| compound | symmetry | functional | electron effective mass [m_e] |
|---|---|---|---|
| CsPmMgTe3 | No. 11 | r2SCAN+rVV10 | 0.56 |
| ordered Na0.75Li0.25AgCl2 | No. 166 | r²SCAN | 0.39 |
| YPaGe2O8 | I-4m2 | r²SCAN | 35.00 |
| SnBr4·5H2O | No. 15 | r2SCAN+rVV10 | 0.70 |
| TlHg2MoF6 | Immm | r2SCAN+U | 11.00 |
| CsKAl2Cl8 | R-3 | r2SCAN+rVV10 | 0.45 |
| NaLiMgSe2 | No. 156 | r²SCAN | 0.24 |
| LiCoPdF6 | P42nm | r2SCAN+U | 3.10 |
| LiBaCl3 | No. 221 | r²SCAN | 0.52 |
| ordered Cs0.5Li0.5AcO2 | No. 63 | r²SCAN | 0.72 |
| C14H7N4O12Rb | No. 2 | r2SCAN+rVV10 | 12.00 |
| K2NdAcO4 | No. 10 | r²SCAN | 0.73 |
| Li3PuS4 | No. 13 | r²SCAN | 6.90 |
| GdMnGe2O7 | No. 67 | r2SCAN+U | 11.00 |
| RbTlCO3 | No. 12 | r²SCAN | 1.10 |
| PbTiTeO6 | No. 163 | r²SCAN | 0.74 |
| K2UBr5 | No. 62 | r2SCAN+U | 7.60 |
| Sr2CuF6 | I4/mmm | r²SCAN | 5.80 |
| monoclinic AgSCN | - | r²SCAN | 1.30 |
| Na2LiGaAs2 | No. 64 | r²SCAN | 0.18 |
| NaMgRhH6 | F-43m | r²SCAN | 0.50 |
| marrite (AgPbAsS3) | - | r²SCAN | 0.66 |
| RbKCdO2 | No. 107 | r²SCAN | 0.77 |
| K6SnI8 | No. 225 | r2SCAN+rVV10 | 0.71 |
| KMgInBr6 | No. 163 | r2SCAN+rVV10 | 0.85 |
| BaRu2O6 | P-31m | r²SCAN | 8.00 |
| Cs2SrMgF6 | No. 123 | r²SCAN | 0.46 |
| Na2MoF8 | No. 1 | r²SCAN | 11.00 |
| Rb3ScCr2Se6 | No. 12 | r2SCAN+rVV10 | 1.80 |
| Rb2SiCl5F | No. 107 | r2SCAN+rVV10 | 0.61 |
| CuNiGaF6 | No. 163 | r2SCAN+U | 0.50 |
| CuGaBrCl3 | No. 1 | r2SCAN+rVV10 | 0.50 |